Computed values

Y2Pt3CuSi4 (P-4m2, no. 115)
functional: r²SCAN
λ_dip (reflectance): 480 nm
minimum reflectance of the dip: 37 %

scandium carbodiimide (C2/m, no. 12)
functional: r²SCAN
energy separation between the two highest valence bands: 0.58 eV

TaCrP (P-62m)
functional: r²SCAN
ρ × λ (worst axis): 35.6 ×10⁻¹⁶ Ω m²

ordered Sr0.75Ca0.25Po (Cmmm, no. 65)
functional: r2SCAN+rVV10
electric field gradient Vzz at Ca: 0.076 ×10²¹ V/m²
ηQ(Ca): 0.64
abs(CQ) for Ca: 0.075 MHz
highest Ca NQR frequency: 0.015 MHz

BaAgSe2 (P4/nmm)
functional: r2SCAN+rVV10
average volume of silver atoms by Bader partitioning: 19.9 Å3
average volume of barium atoms by Bader partitioning: 25.8 Å3
average volume of selenium atoms by Bader partitioning: 29.6 Å3

SrIr2Al9 (I41/amd, no. 141)
functional: r²SCAN
V/N: 16.9 Å3/atom

MgAg5Au6 (Cmmm, no. 65)
functional: r²SCAN
intensity reflection coefficient at 450 nm: 56 %
intensity reflection coefficient at 550 nm: 80 %
intensity reflection coefficient at 633 nm: 89 %
intensity reflection coefficient at 650 nm: 90 %

SrPd2Si2 (I4/mmm, no. 139)
functional: r²SCAN
imaginary dielectric function ε2 (interband only) at 0.5 eV: 57
imaginary dielectric function ε2 (interband only) at 0.75 eV: 33
imaginary dielectric function ε2 (interband only) at 1 eV: 20
imaginary dielectric function ε2 (interband only) at 1.25 eV: 17
imaginary dielectric function ε2 (interband only) at 1.5 eV: 12
imaginary dielectric function ε2 (interband only) at 2 eV: 7.5

Ni(UO2)2(PO4)2·12H2O (P-1, no. 2)
functional: HSE
magnitude of the largest Ni magnetic moment within atomic spheres: 1.75 Bohr magnetons

Rh3Ir3Pt (R-3, no. 148)
functional: r²SCAN
intensity reflection coefficient at 450 nm: 77 %
intensity reflection coefficient at 550 nm: 79 %
intensity reflection coefficient at 633 nm: 80 %
intensity reflection coefficient at 650 nm: 80 %

TiNbCu4 (Immm, no. 71)
functional: r²SCAN
imaginary dielectric function ε2 (interband only) at 0.5 eV: 28
imaginary dielectric function ε2 (interband only) at 0.75 eV: 21
imaginary dielectric function ε2 (interband only) at 1 eV: 21
imaginary dielectric function ε2 (interband only) at 1.25 eV: 32
imaginary dielectric function ε2 (interband only) at 1.5 eV: 44
imaginary dielectric function ε2 (interband only) at 2 eV: 42

Ba2Mg2Zn (C2/c, no. 15)
functional: r²SCAN
heat of formation: -0.09 eV atom⁻¹